r2SCAN run on amorphous InGaZnO₄ quenched at 3 K/ps, In atom (neighbours O at 2.03, 2.17, 2.20, 2.28 and 2.42 Å; H at 1.80 Å; nearest metal Ga at 2.96 Å; 1.8 Å from the defect) at interstitial H (charge -1; as H on metal; nearest metals In at 1.8 Å, Zn at 1.9 Å, Zn at 2.1 Å, Zn at 2.3 Å and In at 3.2 Å) (remark: such values missed their lab check, which had only other elements; a learned potential made the glass; usually not the lowest form at this charge; includes a lasting rearrangement of the glass) finished: ¹¹⁵In nuclear quadrupole coupling constant (C_Q) = -363 MHz, asymmetry parameter η of the electric field gradient tensor = 0.61